Q: What does vdW-DF-cx give for BaSr3O8 (Pmm2) (remark: doubtful: it includes the strain energy of another functional's geometry)?
A: The mixing energy relative to SrO2 and BaO2 in the Pnma structure is 20.55 meV per atom.